- tetragonal Sc2CoGa intermetallic (space group P4/mmm, no. 123), neutral Sc antisite on the Co site, 32-atom cell: r²SCAN N(E) within ~0.4 eV of E_F 0.532 states/eV per atom, spin polarization ratio near the Fermi energy 11.85 %, net magnetic moment of the simulation cell (spin only) 5.045 Bohr magnetons, largest local magnetic moment (spin contribution) 1.503 Bohr magnetons
- tetragonal NbFe2Pd9 intermetallic (space group P4/mmm, no. 123), neutral Fe antisite on the Pd site (site 2 of 4), 48-atom cell: r²SCAN (remark: not the ground state) N(E) within ~0.4 eV of E_F 0.603 states/eV per atom, spin polarization ratio near the Fermi energy -42.24 %, net magnetic moment of the simulation cell (spin only) 38.92 Bohr magnetons, largest local magnetic moment (spin contribution) 3.550 Bohr magnetons
- Zr2Nb2BiSb (space group Cmcm): r2SCAN+SOC N(E) within ~0.4 eV of E_F 0.513 states/eV per atom, E_mix (ref. ZrNbSb and ZrNbBi, both I4/mmm) 5.89 meV atom⁻¹
- orthorhombic YRh2Bi2 intermetallic (space group Pmmn, no. 59): HSE N(E) within ~0.4 eV of E_F 0.445 states/eV per atom